Mg2SnI6 [R3m], ion: I, by: vacancy, directions: 1 by r²SCAN+rVV10 (on a learned potential's structures, which DFT didn't relax again where its forces were small, with any size correction from that potential's own relaxations) -> migration barrier for I by vacancies along the easiest path 1.09 eV